First-principles data

With PBE, we obtain for Sn<sub>2</sub>CuAu (P3m1) a volume of 22 Å3/atom.
Calculations on La2CoZrO6 (P4/mmm) with AM05 yield a density of states within about 0.2 eV of the Fermi energy of 0.177 states/eV per atom, a spin polarization near the Fermi level of -20.84 % and a highest spin moment of any atom of 0.423 Bohr magnetons.
Calculations on NbTaK<sub>2</sub>O<sub>6</sub> (P4/mmm) (+1% isotropic strain within the (110) plane) with HSE06@PBE yield a computed E<sub>g</sub>^dir of 3.809 eV.
Calculations on Sn<sub>3</sub>GeSi<sub>2</sub>N<sub>8</sub> (C2) with PBE yield an electron band mass of 0.19 mₑ.
With PET-MAD-S 1.6 (machine-learned potential), we obtain for Ge<sub>15</sub>Si (Pm) (at p = 3 GPa) a volume of 22 Å3/atom.
Calculations on AgCuPd<sub>2</sub> (C2/m) with PET-OMat-S (machine-learned potential) (remark: without LO-TO splitting) yield a highest-frequency Γ mode without LO–TO splitting of 212 1/cm.
With r²SCAN, we obtain for MoCr2Ge6 (C222) a computed E<sub>g</sub>^dir of 0.312 eV.
Calculations on NiCuLuGe<sub>2</sub> (P4/nmm) with PBE yield a magnetic moment of 0.0 μB/atom.